Computed values

With r2SCAN ΔSCF on r2SCAN+rVV10 geometries, we obtain for a surface O atom (bonded to 3 La, and to Al of the adsorbate; 0.3 Å below the adsorbate-free surface's top heavy atom) beside the adsorbed product of the step O-AlMeCl* + H2O → O-AlCl(OH)* + CH4 (earlier: AlMe2Cl monomer binds at O-H and loses Me as CH4) on hydroxyl-terminated hexagonal La<sub>2</sub>O<sub>3</sub>(0001) with a surface OH density of 10.0 nm⁻² (coverage 0.83 per nm²) (remark: its lab check passed, but had no case like this; one of several forms of this termination; the surface is metastable, as it has a lower form; the substrate's O line converged slowly; the product may have lower forms) an initial-state part of BE(O 1s) − BE(substrate O 1s) of -0.01 eV.